Computed values

CuAuBiSn2 [P3m1] by LDA -> theoretical band gap 0.0 eV
TaCo4Cu [No. 216] by PBEsol+DMFT -> largest paramagnetic-state d-shell local moment at long times 0.362 μ_B, largest instantaneous d-electron local moment 1.467 μ_B, effective mass enhancement 1.603
NbPdNO [No. 129] by HSE06 -> theoretical band gap 0.0 eV
KB3S5 [No. 1] by r2SCAN -> theoretical band gap 2.9 eV
Fe4Pd4Ni [No. 139] by PBEsol -> DOS within ~0.2 eV of E_F 0.972 states/eV per atom, degree of spin polarisation around E_F -69.73 %, maximum spin magnetic moment on a single atom 2.905 μ_B
HgGeTeO6 [No. 149] by SevenNet-l3i5 (machine-learned potential) -> single-crystal elastic constant C44 14.83 GPa, Poisson's ratio (Hill) 0.363, aggregate compressional wave velocity V_P 4.618 km s⁻¹, isotropic aggregate V_S 2.140 km s⁻¹, elastic Debye temperature θ_D 305.3 K
MoRu8 [No. 139] by LAK -> DOS within ~0.2 eV of E_F 1.052 states/eV per atom
Nb4Ta3Mo2 [P-3m1] by MS1 -> heat of formation -0.1 eV atom⁻¹
PbZn3SSe3 [P3m1], on the lattice of PbCd3SSe3 by M05 -> theoretical direct gap E_g,dir 2.676 eV
V2MoSe6 [No. 187], uniaxial [11-20] strain of -1% by rev-vdW-DF2 -> maximum spin magnetic moment on a single atom 0.823 μ_B, strain energy 0.918 meV/atom, uniaxial stress (tension positive) -1.393 GPa
V2Ti3Hf2N7 [No. 160] by r2SCAN -> density 8.432 g/cc, mean distance to the closest neighbouring atom 2.134 Å, length of lattice vector a 3.039 Å, c 51.72 Å, ⟨d_NN⟩ (V site, 6-fold coordination) 2.107 Å
Cr4Cu2CN [No. 25], uniaxial [001] strain of +0.75% by PBEsol (remark: doubtful) -> length of lattice vector a 2.706 Å, lattice parameter b 3.863 Å, c 7.799 Å, density 7.354 g/cc, mean distance to the closest neighbouring atom 2.036 Å, min. C–1NN distance 1.875 Å
Ni3InSn3 [No. 8], fixed Ni3PdSn3 cell by LDA -> DOS within ~0.2 eV of E_F 0.422 states/eV per atom
WO2 [No. 160] by DD-r2SCANH -> theoretical band gap 1.7 eV
fergusonite LuNbO4 [No. 15], +4.5% biaxial strain parallel to (001) by PBEsol -> longest Lu bond length in the first coordination shell 2.415 Å, out-of-plane strain ε_⊥ for the (001) orientation -6.436 %
TiFe4Ir [No. 216], uniaxial [001] strain of +2.4% by PBEsol -> mean atomic volume 12 A^3/atom
KAlTe2 [P42/m] by HSE06 -> theoretical direct gap E_g,dir 3.125 eV, ΔE relative to C2/c 28.11 meV/atom
Rh2VAl [No. 225] by LDA -> heat of formation -0.6 eV atom⁻¹
Si5Se6 [No. 12] by MACE-MPA-0 (machine-learned potential) -> isotropic shear modulus μ (Hill approximation) 23.64 GPa, Young's modulus E in the Hill approximation 56.01 GPa, Poisson's ratio (Hill) 0.185, aggregate compressional wave velocity V_P 3.761 km s⁻¹, isotropic aggregate V_S 2.338 km s⁻¹, elastic Debye temperature θ_D 276.2 K
La2BiAlO6 [I4/m] by HSE06 -> theoretical band gap 2.7 eV
CrAl4 [No. 87], spins antiparallel between neighbouring (001) planes by PBEsol -> mean atomic volume 14 A^3/atom
BaPdZn3 [No. 221], at 6 GPa by HSE06 -> theoretical band gap 0.0 eV
WSn2S4Se2 [C2/m] by r2SCAN+rVV10 -> mean atomic volume 23 A^3/atom
MnPtPdNi [No. 10] by PBEsol -> net magnetic moment μ 1.3 μB/atom
In5GaP3Sb3 [No. 156] by SCAN+rVV10 -> optical reflectivity at a wavelength of 589 nm 39.37 %, refractive index n (λ = 589 nm) 4.018, extinction coefficient k at 589 nm 1.153, refractive index n (λ = 193 nm) 0.987, extinction coefficient k at 193 nm 2.329
Cd7Se3Te4 [No. 160] by PBEsol -> mean atomic volume 32 A^3/atom
W2Au10Zn3Pd [No. 38], ε_biax = -1.5% in the (001) plane, all other strains zero by PBEsol -> DOS within ~0.4 eV of E_F 0.480 states/eV per atom, strain energy 9.160 meV/atom, avg. in-plane stress (+ = tension) -6.207 GPa
InGeP [No. 156], -1.5% biaxial strain parallel to (0001) by HSE06 -> theoretical direct gap E_g,dir 0.930 eV, strain energy 6.118 meV/atom, avg. in-plane stress (+ = tension) -2.459 GPa
Ba6SnO8 [Fm-3m] by r2SCAN -> aggregate compressional wave velocity V_P 4.788 km s⁻¹, isotropic aggregate V_S 2.595 km s⁻¹, elastic Debye temperature θ_D 313.2 K
Ce2N2Cl5 [No. 65] by PBEsol+D3(BJ)-ATM -> mean atomic volume 25 A^3/atom
K2CdCl4 [No. 12] by PBEsol -> heat of formation -1.6 eV atom⁻¹
Cr3Mo3Si2 [R-3], -1% uniaxial strain along [1-100] by r2SCAN -> mean transverse strain ε_trans 0.287 %